First-principles data

indium telluride chloride (InTeCl) in P6_3mc, hexagonal by PBE+D3(BJ) -> energy of formation -0.58 eV/atom